Computed values

crystal & space group & theory & result \\
\hline
GaNbScC & P6$_3$mc, no. 186 & r2SCAN with the coupling to phonons & Sommerfeld coefficient γ in r2SCAN 3.44 mJ/(mol K²) \\
In$_4$Co$_2$Sc$_3$ & P$\bar{6}$, no. 174 & DFT (r2SCAN) & density 6.86 g/cm³; energy above competing phases 14 meV/atom; cohesive energy 3.86 eV/atom; states at Fermi level 0.42 per eV per atom \\
Cd$_3$Cs$_2$Te$_4$ & Ibam, no. 72 & r2SCAN+rVV10 & lattice thermal conductivity in its best direction at 300 K by the Boltzmann equation in r2SCAN 0.59 W/(m K) \\
AgZn2GaS4 & I-42m & DFT (r2SCAN) & theoretical band gap 2.0 eV \\